Calculated properties

We ran MACE-MPA-0 (machine-learned potential) on tetragonal Hg5S3Te2 (I-4m2) and found that its VRH shear modulus G is 13.30 GPa, its Hill-averaged Young's modulus is 35.90 GPa, its stiffness matrix element C11 is 65.96 GPa, its stiffness matrix element C12 is 22.29 GPa, its stiffness matrix element C13 is 35.01 GPa and its stiffness matrix element C33 is 43.47 GPa. When trigonal Ag2AuPd9 (P-3m1) is calculated with EAM (force field), the VRH shear modulus G is 42.84 GPa, the Hill-averaged Young's modulus is 118.8 GPa, the Γ-point frequency of the computational cell's topmost phonon branch is 204.2 1/cm, the mixing energy relative to Pd3Ag and Pd3Au in the Pm-3m structure is -4.084 meV/atom, the VRH Poisson's ratio is 0.387 and the polycrystalline longitudinal sound velocity is 4.317 km s⁻¹. When monoclinic CaSiZn (C2/m) is calculated with PET-MAD-S 1.6 (machine-learned potential), the VRH shear modulus G is 43.48 GPa, the Hill-averaged Young's modulus is 106.2 GPa, the VRH Poisson's ratio is 0.221, the polycrystalline longitudinal sound velocity is 5.683 km s⁻¹, the polycrystalline transverse sound velocity is 3.403 km s⁻¹ and the Debye temperature from elastic constants is 415.2 K. When hexagonal AgF2K (P6_3/mmc) is calculated with PET-MAD-S 1.6 (machine-learned potential), the VRH shear modulus G is 9.41 GPa, the Hill-averaged Young's modulus is 26.59 GPa, the stiffness matrix element C11 is 63.22 GPa, the stiffness matrix element C12 is 44.10 GPa, the stiffness matrix element C13 is 40.68 GPa and the stiffness matrix element C33 is 82.98 GPa.